Computed values

Q: What does DFT-r2SCAN give for AgCuAsO4 [I-4] (+1.5% [100]/[001] shear strain) (remark: doubtful: two programs disagree under PBEsol)?
A: The shortest distance from O to its first shell of neighbours is 1.699 Å and the longest distance from O to its first shell of neighbours is 1.700 Å.

Q: What does DFT-HSE06 give for rhombohedral BiFeO3 [R3c] (-2% biaxial strain in the (0001) plane) (remark: doubtful: two programs disagree under PBEsol)?
A: The shortest distance from O to its first shell of neighbours is 1.931 Å.